Computed values

Task: estimate the r2SCAN result for tetragonal SrIrPdGa$_{2}$(100) (space group P4/nmm) (8.7 Å film).
Answer: workfunction 3.71 eV

Q: What does PBEsol give for monoclinic BaCuCrTe$_{3}$ (space group P2$_{1}$/m)?
A: The shear modulus (VRH average) is 21.07 GPa, the VRH Young's modulus is 53.81 GPa, the largest local magnetic moment (spin contribution) is 3.051 Bohr magnetons, the ν (Hill average) is 0.277, the polycrystalline P-wave velocity is 3.238 km/s and the transverse elastic wave velocity in the polycrystal is 1.798 km/s.